* Cl<sub>6</sub>CsK<sub>2</sub>La (No. 225): r2SCAN+rVV10 ρ<sub>calc</sub> 2.20 g/cm3, energy relative to competing phases 248 meV/atom, E<sub>coh</sub> per atom 3.79 eV atom⁻¹
* URhGe2 (#71): DFT-r2SCAN ρ<sub>calc</sub> 10.51 g/cm3, energy relative to competing phases -42 meV/atom, E<sub>coh</sub> per atom 5.30 eV atom⁻¹, electronic density of states at the Fermi level N(E<sub>F</sub>) 0.69 per eV per atom
* SbTi<sub>6</sub>Tl (No. 200): DFT-r2SCAN ρ<sub>calc</sub> 6.97 g/cm3, energy relative to competing phases 0 meV/atom, E<sub>coh</sub> per atom 4.34 eV atom⁻¹, electronic density of states at the Fermi level N(E<sub>F</sub>) 0.75 per eV per atom
* CaLaH5 (P4/mmm): r2SCANh ρ<sub>calc</sub> 3.55 g/cm3, energy relative to competing phases 101 meV/atom
* O<sub>6</sub>Re<sub>2</sub>Sc (No. 14): DFT-r2SCAN ρ<sub>calc</sub> 8.51 g/cm3, energy relative to competing phases 4 meV/atom, E<sub>coh</sub> per atom 6.30 eV atom⁻¹, electronic density of states at the Fermi level N(E<sub>F</sub>) 0.33 per eV per atom
* BC<sub>3</sub>Li<sub>2</sub> (No. 191): DFT-PBE ρ<sub>calc</sub> 2.34 g/cm3, energy relative to competing phases 29 meV/atom, E<sub>coh</sub> per atom 5.67 eV atom⁻¹, electronic density of states at the Fermi level N(E<sub>F</sub>) 0.13 per eV per atom
* B<sub>2</sub>Ta<sub>2</sub>Zn (No. 139), non-spin-polarized: DFT-r2SCAN ρ<sub>calc</sub> 11.76 g/cm3, E<sub>coh</sub> per atom 5.67 eV atom⁻¹, electronic density of states at the Fermi level N(E<sub>F</sub>) 0.72 per eV per atom
* LuO<sub>4</sub>Sb (No. 14): DFT-PBE ρ<sub>calc</sub> 7.60 g/cm3, energy relative to competing phases 26 meV/atom, E<sub>coh</sub> per atom 5.51 eV atom⁻¹
* orthorhombic CoTe2 (Pnnm): DFT-r2SCAN ρ<sub>calc</sub> 7.77 g/cm3, energy relative to competing phases -34 meV/atom, E<sub>coh</sub> per atom 3.26 eV atom⁻¹, electronic density of states at the Fermi level N(E<sub>F</sub>) 0.25 per eV per atom; vs measured: density = 8 g/cm³ (marcasite, from X-ray cell), cohesive energy = 3.1 eV per atom (marcasite, atomization enthalpy at 298 K, emf cell)
* CsMnSe<sub>3</sub>Y (No. 63): r2SCAN+rVV10 ρ<sub>calc</sub> 4.71 g/cm3, energy relative to competing phases -8 meV/atom, E<sub>coh</sub> per atom 4.48 eV atom⁻¹
* AlFe<sub>8</sub>Ti<sub>3</sub> (No. 156): DFT-r2SCAN ρ<sub>calc</sub> 6.53 g/cm3, energy relative to competing phases 21 meV/atom, E<sub>coh</sub> per atom 4.78 eV atom⁻¹, electronic density of states at the Fermi level N(E<sub>F</sub>) 0.54 per eV per atom
* Ge<sub>5</sub>Ir<sub>3</sub>Y<sub>2</sub> (No. 72): DFT-r2SCAN ρ<sub>calc</sub> 10.35 g/cm3, energy relative to competing phases -2 meV/atom, E<sub>coh</sub> per atom 5.68 eV atom⁻¹, electronic density of states at the Fermi level N(E<sub>F</sub>) 0.34 per eV per atom
* Cu<sub>3</sub>Mn<sub>2</sub>Si (No. 194): DFT-r2SCAN ρ<sub>calc</sub> 7.09 g/cm3, energy relative to competing phases -10 meV/atom, E<sub>coh</sub> per atom 3.99 eV atom⁻¹, electronic density of states at the Fermi level N(E<sub>F</sub>) 0.36 per eV per atom
* Ba<sub>3</sub>Fe<sub>4</sub>O<sub>12</sub>W (No. 149): r2SCAN+U ρ<sub>calc</sub> 4.75 g/cm3
* Eu3Au2 (R-3): DFT-r2SCAN ρ<sub>calc</sub> 9.49 g/cm3, energy relative to competing phases -9 meV/atom, E<sub>coh</sub> per atom 3.42 eV atom⁻¹, electronic density of states at the Fermi level N(E<sub>F</sub>) 0.73 per eV per atom
* Cl<sub>6</sub>KOs (No. 82): DFT-r2SCAN ρ<sub>calc</sub> 3.11 g/cm3, energy relative to competing phases -52 meV/atom, E<sub>coh</sub> per atom 3.18 eV atom⁻¹
* AgF<sub>6</sub>Na (No. 148): DFT-r2SCAN ρ<sub>calc</sub> 3.66 g/cm3, energy relative to competing phases -6 meV/atom, E<sub>coh</sub> per atom 2.59 eV atom⁻¹
* La3O3(BO3) (Amm2): DFT-r2SCAN ρ<sub>calc</sub> 5.46 g/cm3, energy relative to competing phases 72 meV/atom, E<sub>coh</sub> per atom 6.93 eV atom⁻¹
* B<sub>2</sub>Ir<sub>3</sub>Lu (No. 191), non-spin-polarized: DFT-r2SCAN ρ<sub>calc</sub> 16.25 g/cm3, E<sub>coh</sub> per atom 7.08 eV atom⁻¹, electronic density of states at the Fermi level N(E<sub>F</sub>) 0.28 per eV per atom
* N<sub>2</sub>SrZr (No. 129): DFT-PBE ρ<sub>calc</sub> 4.99 g/cm3, energy relative to competing phases -134 meV/atom, E<sub>coh</sub> per atom 5.92 eV atom⁻¹
* Br<sub>6</sub>KVW (No. 143): r2SCAN+U+rVV10 ρ<sub>calc</sub> 4.30 g/cm3, energy relative to competing phases 27 meV/atom
* MoPa<sub>2</sub>U (No. 225): DFT-PBE ρ<sub>calc</sub> 15.50 g/cm3, energy relative to competing phases 240 meV/atom, E<sub>coh</sub> per atom 6.38 eV atom⁻¹, electronic density of states at the Fermi level N(E<sub>F</sub>) 2.69 per eV per atom
* Co<sub>6</sub>Th<sub>12</sub>Zn (No. 204): DFT-r2SCAN ρ<sub>calc</sub> 11.02 g/cm3, E<sub>coh</sub> per atom 5.41 eV atom⁻¹, electronic density of states at the Fermi level N(E<sub>F</sub>) 0.924 per eV per atom
* Gd<sub>2</sub>Mg<sub>3</sub>Ru (No. 123): DFT-r2SCAN ρ<sub>calc</sub> 5.63 g/cm3, energy relative to competing phases 3 meV/atom, E<sub>coh</sub> per atom 3.41 eV atom⁻¹, electronic density of states at the Fermi level N(E<sub>F</sub>) 0.44 per eV per atom
* CuLi<sub>3</sub>O<sub>5</sub>Sb (No. 2): DFT-PBEsol ρ<sub>calc</sub> 4.98 g/cm3
* BeCrLi<sub>4</sub>N<sub>4</sub> (No. 82), non-spin-polarized: DFT-r2SCAN ρ<sub>calc</sub> 2.72 g/cm3, E<sub>coh</sub> per atom 3.98 eV atom⁻¹
* molybdenum ferrite (No. 74): r2SCAN+U ρ<sub>calc</sub> 5.57 g/cm3, energy relative to competing phases 2 meV/atom
* Cl<sub>2</sub>N<sub>3</sub>S<sub>2</sub>V (No. 2): r2SCAN+rVV10 ρ<sub>calc</sub> 2.52 g/cm3, energy relative to competing phases 323 meV/atom, E<sub>coh</sub> per atom 3.91 eV atom⁻¹
* BaOS<sub>2</sub>Si (No. 4): r2SCAN+rVV10 ρ<sub>calc</sub> 3.41 g/cm3, energy relative to competing phases 84 meV/atom, E<sub>coh</sub> per atom 5.38 eV atom⁻¹
* thallium tetrafluoroaluminate (No. 15): DFT-PBEsol ρ<sub>calc</sub> 6.24 g/cm3; vs measured: TlAlF4 (phase not stated): density = 6.1 g/cm³
* Tl4(OCN)Cl3 (R3m): DFT-r2SCAN ρ<sub>calc</sub> 5.69 g/cm3, energy relative to competing phases 71 meV/atom, E<sub>coh</sub> per atom 3.63 eV atom⁻¹
* chromium disilicide (No. 70): DFT-r2SCAN ρ<sub>calc</sub> 5.18 g/cm3, E<sub>coh</sub> per atom 4.48 eV atom⁻¹; vs measured: CrSi2 (C40, P6222): density = 5 g/cm³ (pycnometry)